ZrSSe, sheet, two layers, turned 180°, Se over Zr
functional: r2SCAN
remark: doubtful
electron affinity: 5.17 eV

ordered In0.5Ga0.5S, two-dimensional crystal, two stacked monolayers, same orientation, sulfur over hollow sites
functional: PBE+D3
remark: doubtful
electron affinity: 4.83 eV

InSe, two-dimensional crystal, bilayer, 180° twist, Se above a hollow site
functional: PBE+D3(BJ)
electron affinity: 4.57 eV

Si3H, sheet, two layers, parallel, H over a hollow
functional: rev-vdW-DF2
electron affinity: 3.94 eV

MgI2, two-dimensional crystal, 2L, parallel, top-layer I over bottom-layer Mg
functional: HSE06
electron affinity: 2.61 eV

CdBr2, sheet, two layers, parallel, Br over Cd
functional: HSEsol
electron affinity: 3.88 eV

Bi2S3, sheet, two layers, parallel, S over S
functional: PBE+D3(BJ)
electron affinity: 5.27 eV

SnS2, two-dimensional crystal, 2L, parallel, top-layer S over bottom-layer Sn
functional: rVV10
electron affinity: 5.58 eV